HSE06 hybrid DFT gives Nb5WPtAl [Pmm2] (remark: doubtful: it includes the strain energy of another functional's geometry) a mixing enthalpy with respect to Pm$\bar{3}$ W$_6$PtAl and Pm$\bar{3}$ Nb$_6$PtAl of 21.90 meV per atom.